Ag6Te2Se6BrCl (R3m)
functional: HSE
alloy formation enthalpy from the R3m parent compounds Ag3TeSe3Br and Ag3TeSe3Cl: 0.036 meV atom⁻¹